Computed values

| formula | symmetry | system | theory | remark | isotropic ²⁹Si hyperfine coupling a [MHz] | axial ²⁹Si hyperfine coupling b (A∥ = a + 2b) [MHz] |
|---|---|---|---|---|---|---|
| beta-Si3N4 | P63/m | Cr on Si's site, charge -2, spin 2, about Cs symmetry, nucleus: Si with 4 N at 1.66 to 1.75 Å, 3.01 Å from the atom with the most spin, mean of 2 alike | HSE06 | the isotropic part lacks core polarization | -7.05 | -0.60 |
| silicon | - | rhenium interstitial defect (Re_{i}), charge 0, spin 1/2, about D2 symmetry, nucleus: Si with 4 Si at 2.35 to 2.39 Å and 1 Re at 2.72 Å, 2.72 Å from the atom with the most spin, mean of 2 alike, the higher in isotropic coupling's size of 2 such | r²SCAN on HSE06 geometries | sensitive to the k-mesh; rough, as it's sensitive to the k-mesh; the isotropic part lacks core polarization | 21.3 | -0.84 |
| 4H-silicon carbide | - | iron dopant on a silicon site (Fe_{Si}), 4H polytype, charge -2, spin 2, on the hexagonal site of Si, about Cs symmetry, nucleus: Si with 4 C at 1.82 to 1.91 Å, 3.07 Å from the atom with the most spin, mean of 3 alike | DD-PBE0 on HSE06 geometries | sensitive to the k-mesh; the isotropic part lacks core polarization | -6.97 | -0.51 |
| α-quartz silica | P3_221 | aluminum–carbon defect pair (Al_{Si}–C_{Si}), charge +1, spin 1, about C1 symmetry, nucleus: Si with 4 O at 1.60 to 1.66 Å, 1.66 Å from the atom with the most spin | HSE06 | the isotropic part lacks core polarization | 18.7 | -0.40 |